rev-vdW-DF2//r2SCAN+rVV10 run on SnEt4 adsorbed on hydroxylated α-Al2O3(0001), with 15.3 bridging OH per nm², molecularly adsorbed at 0.73 per nm² (remark: not checked against measurements) finished: E_ads (negative for stable adsorption) = -0.67 eV
GGA-PBEsol run on α-cristobalite SiO2(101) surface with 4.9 single silanol groups per nm², band of the Mo-O stretch of O bonded to Mo and Si (mixed with the Si-O stretch of O bonded to Mo and Si; one mode per cell) at the reacting site before the step O-MoCl4* + H2O + H2O → O-MoCl3(OH)* + HCl + H2O (earlier: MoCl5 binds at O-H and loses Cl as HCl), computational cell 1.6 nm² in area finished: bond length averaged over the stretching bonds = 1.792 Å